At the HSE06 level, the point defect Mn$_{Si}$ in 4H-silicon carbide (4H polytype, charge 0, spin 3/2, on the hexagonal site of Si, about C3v symmetry, nucleus: Mn with 4 C at 1.96 to 2.00 Å, part of the defect and with the most spin) (remark: not checked against measurements; may be spin-contaminated) shows a ⁵⁵Mn quadrupole coupling constant C$_{Q}$ of -94.9 MHz and a quadrupole asymmetry parameter of 0.00.